Computed values

crystal  space group  theory  remark  highest optical phonon frequency at Γ [cm-1]
Cu2MgSiS4  Pmn21  DFT (r2SCAN)  without LO-TO splitting  515